Simulation summary

HSE06 run on ordered Hf0.5Zr0.5O2 in Pc, no. 7, W-on-Hf substitution paired with a Sr-on-Hf substitution (WHf–SrHf), polar orthorhombic phase, Hf and Zr in alternate (001) planes, charge +1, spin 1/2, about C1 symmetry, nucleus: Sr with 8 O at 2.31 to 3.04 Å, part of the defect, 2.32 Å from the atom with the most spin (remark: this charge is never the stable one) finished: net f spin on the atom (in its PAW sphere) = 0.003 electrons